DFT results

[HSE06 on r²SCAN geometries] amorphous indium-gallium oxide (1:1 In:Ga), O atom (bonded to 1 In and 2 Ga; 3.70 Å from the defect) at interstitial H (charge +1; as a hydroxyl; nearest metals Ga at 2.5 Å, In at 2.6 Å, In at 2.9 Å, Ga at 3.1 Å and Ga at 3.2 Å) (remark: such values missed their lab check; a learned potential made the glass): quadrupole coupling C_Q of ¹⁷O = -6.20 MHz
[LAK on r²SCAN geometries] amorphous indium gallium zinc oxide with an atomic ratio of In:Ga:Zn = 2:3:1, O atom (bonded to 2 In and 1 Zn; 2.64 Å from the defect) at interstitial H (charge -1; as H on metal; nearest metals In at 1.8 Å, In at 2.1 Å, Ga at 2.7 Å, Ga at 2.8 Å and In at 3.2 Å) (remark: such values missed their lab check; a learned potential made the glass; the structure isn't a minimum in HSE06; usually not the lowest form at this charge; includes a lasting rearrangement of the glass): quadrupole coupling C_Q of ¹⁷O = 4.25 MHz
[HSE06 on r²SCAN geometries] amorphous gallium-zinc oxide (1:1 Ga:Zn), O atom (bonded to 1 Ga and 2 Zn; to 1 Ga and 3 Zn without the defect; 3.14 Å from the defect) at an O vacancy (charge 0; the missing O was bonded to 1 Ga and 3 Zn; nearest metals Zn at 1.4 Å, Zn at 1.8 Å, Zn at 2.1 Å, Ga at 2.2 Å and Ga at 3.5 Å) (remark: such values missed their lab check; a learned potential made the glass): quadrupole coupling C_Q of ¹⁷O = 4.03 MHz
[DFT (r2SCAN)] amorphous indium-gallium oxide (2:1 In:Ga), O atom (bonded to 3 In and 1 Ga at 1.97 to 2.22 Å), no defects, quench #3 (remark: such values missed their lab check; a learned potential made the glass): quadrupole coupling C_Q of ¹⁷O = 1.61 MHz, field-gradient asymmetry η = 0.88
[DFT (r2SCAN)] amorphous Ga-Zn oxide (Ga:Zn = 5:1), O atom (bonded to 3 Ga; 2.01 Å from the defect) at an O vacancy with one H 2.1 Å away (charge -1; as H on metal; the missing O was bonded to 3 Ga; the metals nearest to the vacant site are Ga at 1.5 Å, Ga at 1.6 Å, Ga at 2.1 Å, Ga at 3.2 Å and Zn at 3.3 Å) (remark: such values missed their lab check; a learned potential made the glass; metals trap two of the electrons): quadrupole coupling C_Q of ¹⁷O = 3.05 MHz, field-gradient asymmetry η = 0.25
[LAK on r²SCAN geometries] amorphous indium-gallium oxide (1:5 In:Ga), O atom (bonded to 1 In and 3 Ga; 3.86 Å from the defect) at an O vacancy holding two H (charge +2; as one H on metal and a hydroxyl; the missing O was bonded to 3 Ga; nearest metals Ga at 1.8 Å, Ga at 2.1 Å, Ga at 2.1 Å, Ga at 3.1 Å and Ga at 3.6 Å) (remark: such values missed their lab check; a learned potential made the glass): quadrupole coupling C_Q of ¹⁷O = 1.73 MHz
[HSE06 on r²SCAN geometries] amorphous Ga-Zn oxide (Ga:Zn = 2:1), O atom (bonded to 2 Ga and 1 Zn; 3.02 Å from the defect) at an O vacancy holding one H (charge -1; as H on metal; the missing O was bonded to 3 Ga; nearest metals Ga at 1.7 Å, Ga at 1.8 Å, Ga at 2.2 Å, Zn at 2.9 Å and Ga at 3.1 Å) (remark: such values missed their lab check; a learned potential made the glass; metals trap two of the electrons): quadrupole coupling C_Q of ¹⁷O = 5.81 MHz
[HSE06 on r²SCAN geometries] Ga2O3 in the amorphous phase, O atom (bonded to 3 Ga; 3.21 Å from the defect) at interstitial H (charge -1; as a hydroxyl; nearest metals Ga at 2.3 Å, Ga at 2.5 Å, Ga at 2.7 Å, Ga at 2.8 Å and Ga at 3.0 Å) (remark: such values missed their lab check; a learned potential made the glass; metals trap two of the electrons; includes a lasting rearrangement of the glass): quadrupole coupling C_Q of ¹⁷O = 3.85 MHz